Calculated properties

We ran OFR2 on the neutral Rh vacancy (V_Rh) in Fe7Rh (space group Im-3m) (32 atoms/cell) and found that its average DOS within approximately ±0.4 eV of the Fermi level is 0.903 states/eV per atom, its DOS spin polarization near E_F is -20.45 %, its cell spin magnetic moment is 75.93 Bohr magnetons and its maximum spin magnetic moment on a single atom is 2.781 Bohr magnetons.
We ran mBEEF on the neutral Ta vacancy (V_Ta) (site 1 of 2) in Ti3Ta2Nb2N7 (space group Cm) (42 atoms/cell) and found that its average DOS within approximately ±0.4 eV of the Fermi level is 0.418 states/eV per atom.
We ran r²SCAN on ordered SrNi2Ge0.5Si0.5 (space group P-3m1) and found that its average DOS within approximately ±0.4 eV of the Fermi level is 0.568 states/eV per atom.
When Sc replacing Zr (Sc_Zr) in C15 ZrMo2 (on 1 of 8 sublattice sites) is calculated with HSE, the average DOS within approximately ±0.4 eV of the Fermi level is 0.442 states/eV per atom.
We ran DFT-LDA on Au5ZnSb (space group P4/mmm) and found that its average DOS within approximately ±0.4 eV of the Fermi level is 0.384 states/eV per atom.
We ran r²SCAN on a neutral Au vacancy (site 2 of 5) in Sr2Au7Zn (space group P-4m2) (30-atom cell) and found that its average DOS within approximately ±0.4 eV of the Fermi level is 0.356 states/eV per atom.
We ran GGA-PBEsol on a neutral Zr vacancy (5-fold site) in Zr2TiC2 (space group C2/m) (30-atom cell) and found that its average DOS within approximately ±0.4 eV of the Fermi level is 0.586 states/eV per atom.
We ran r²SCAN on Cd replacing Ta (Cd_Ta) in TaCr2 (space group Fd-3m) (on 1 of 8 sublattice sites) and found that its average DOS within approximately ±0.4 eV of the Fermi level is 0.753 states/eV per atom.
When neutral antisite Sb on the Se sublattice (Sb_Se) in Sc6Sb3AsSe2 (space group C2/m) (36 atoms/cell) is calculated with r²SCAN, the average DOS within approximately ±0.4 eV of the Fermi level is 0.339 states/eV per atom.
We ran GGA-PBEsol on DyNi4Cd (space group F-43m) (remark: not the ground state) and found that its average DOS within approximately ±0.4 eV of the Fermi level is 1.659 states/eV per atom, its DOS spin polarization near E_F is -55.60 % and its maximum spin magnetic moment on a single atom is 4.830 Bohr magnetons.
We ran GGA-PBEsol on As substituting for Ge (next to 2 Ge and 2 Sn) in SnGe (space group Cm) (1 in 18) and found that its average DOS within approximately ±0.4 eV of the Fermi level is 0.153 states/eV per atom.
We ran DFT-LDA on Sr3Ag9Zn2 (space group Immm) and found that its average DOS within approximately ±0.4 eV of the Fermi level is 0.381 states/eV per atom.
When the neutral Ge vacancy (V_Ge) in ordered CaZnSi0.5Ge0.5 (space group P-6m2) (24 atoms/cell) is calculated with GGA-PBEsol, the average DOS within approximately ±0.4 eV of the Fermi level is 0.357 states/eV per atom.
When a neutral Te-on-As antisite in Sc8As3Te4S (space group R-3m) (32-atom cell) is calculated with DFT-LDA, the average DOS within approximately ±0.4 eV of the Fermi level is 0.498 states/eV per atom.
When Al replacing Rh (Al_Rh) in Mn3RhN (space group P-4m2) (on 1 of 8 sublattice sites) is calculated with r²SCAN, the average DOS within approximately ±0.4 eV of the Fermi level is 0.449 states/eV per atom, the DOS spin polarization near E_F is -0.09 %, the cell spin magnetic moment is 0.751 Bohr magnetons and the maximum spin magnetic moment on a single atom is 3.352 Bohr magnetons.
When Sn2Sb3O10 (space group C2/m) is calculated with DFT-LDA (remark: doubtful: the average over energy may be far from the value at the Fermi level itself, and can even change the other way), the average DOS within approximately ±0.4 eV of the Fermi level is 0.191 states/eV per atom.
When In replacing Sn (In_Sn) in D019 Ti3Sn (on 1 of 6 sublattice sites) is calculated with WC, the average DOS within approximately ±0.4 eV of the Fermi level is 1.250 states/eV per atom.
When Mn replacing Co (Mn_Co) in CoCu6Al (space group R-3m) (on 1 of 4 sublattice sites) is calculated with r²SCAN, the average DOS within approximately ±0.4 eV of the Fermi level is 0.336 states/eV per atom, the DOS spin polarization near E_F is -14.55 %, the cell spin magnetic moment is 9.764 Bohr magnetons and the maximum spin magnetic moment on a single atom is 3.940 Bohr magnetons.
When Pb replacing Mg (Pb_Mg) in MgAu3Cu (space group C2/c) (on 1 of 6 sublattice sites) is calculated with r²SCAN, the average DOS within approximately ±0.4 eV of the Fermi level is 0.271 states/eV per atom.
When P replacing As (P_As) in a sheet of SnAsTe3 (on 1 of 7 sublattice sites) is calculated with HSE (remark: doubtful: the cells may differ in a second way, such as a distortion that only some of them made, so their differences needn't come from the stated change), the average DOS within approximately ±0.4 eV of the Fermi level is 0.280 states/eV per atom.
When a neutral N vacancy (site 2 of 3) in B6N3P2As (space group P3m1) (48-atom cell) is calculated with HISS+SOC, the average DOS within approximately ±0.4 eV of the Fermi level is 0.071 states/eV per atom.
When Mn replacing Co (Mn_Co) in full-Heusler Co2FeSi (on 1 of 16 sublattice sites) is calculated with r²SCAN, the average DOS within approximately ±0.4 eV of the Fermi level is 0.230 states/eV per atom, the DOS spin polarization near E_F is 37.26 %, the cell spin magnetic moment is 45.99 Bohr magnetons and the maximum spin magnetic moment on a single atom is 3.083 Bohr magnetons.
We ran r²SCAN on a neutral Cu vacancy in CaCu4In (space group F-43m) (24-atom cell) and found that its average DOS within approximately ±0.4 eV of the Fermi level is 0.429 states/eV per atom.
We ran HSE on VW2CN2 (space group P-6m2) and found that its average DOS within approximately ±0.4 eV of the Fermi level is 0.294 states/eV per atom.